DFT results

Compound & Space group & Case & Functional & Remark & Result \\
\hline
In3 Rh1 Sn2 Sr3 & No. 157 & neutral Vac$_{\mathrm{Sn}}$, supercell of 27 atoms & DFT (PBEsol) & doubtful: the average over energy may be far from the value at the Fermi level itself, and can even change the other way & mean density of states in a window of roughly ±0.4 eV centred on E$_{F}$ 0.553 states/eV per atom \\
S2 Se2 Sn1 Zr1 & No. 81 & neutral Vac$_{\mathrm{Sn}}$ (next to 4 S), supercell of 24 atoms & r2SCAN meta-GGA & - & average outward displacement of the defect's nearest neighbors -0.866 angstrom; largest displacement magnitude among host-lattice atoms 1.235 angstrom \\
As2 Ba1 Ni1 Ti1 (100) & No. 119 & 6.0 Å thick & vdW-DF-cx & - & maximum site-projected spin moment 0.888 μB \\
Bi2 O6 Pb1 Sn1 & No. 146 & - & DFT (PBEsol) & - & unit cell dimension a 5.955 angstrom; c-axis length 30.88 angstrom; mass density 8.825 g/cm³; avg. NN distance r$_{NN}$ 2.174 angstrom; mean nearest-neighbour (NN) distance of bismuth for a coordination number of 3 2.297 angstrom \\
Al5 Fe4 Ir1 (110) & No. 123 & 6.1 Å thick & MACE-MPA-0 (machine-learned potential) & - & specific surface energy 1.84 J/m2 \\
Pd5 Zn1 (10$\bar{1}$0) & No. 189 & 8.2 Å thick & HSE06 hybrid DFT & - & electron work function 4.64 eV \\
Nb8 Sn1 (110) & No. 139 & 13.9 Å thick & r2SCAN+SOC & - & mean density of states in a window of roughly ±0.2 eV centred on E$_{F}$ 1.163 states/eV per atom \\
Al2 Ba1 Se2 Te2 & No. 66 & - & DFT (PBEsol) & - & volume per atom 31.4 Å³ per atom \\
Ag1 Al1 S2 (010) & No. 33 & 7.9 Å thick & DFT (PBEsol) & - & specific surface energy 0.50 J/m2 \\
Pd2 Ru1 Ta1 & No. 123 & Ni$_{\mathrm{Ru}}$, sublattice concentration 1/8 & optPBE-vdW & doubtful: it includes the strain energy of another functional's geometry & substitutional energy -0.35 eV \\
F1 O1 V1 & No. 62 & - & r2SCAN meta-GGA & - & maximum site-projected spin moment 1.701 μB \\
Ca8 In2 Pt1 (001) & No. 12 & 13.5 Å thick & AM05 & - & electron work function 1.88 eV \\